Calculated properties

sulfur atom replacing aluminum at the Σ3 [1-10](111) symmetric tilt grain boundary in RhAl of CsCl type (solute on the roomiest Al site, 0.61 nm² of boundary per solute atom) was studied in r2SCAN (remark: not checked against measurements), where its segregation energy from a substitutional site in bulk RhAl (negative if bound) equals -2.14 eV.